Computed values

[DFT-LDA] tetragonal Sr2ScSbO6 (I4/m, #87): average electron effective mass = 0.60 m0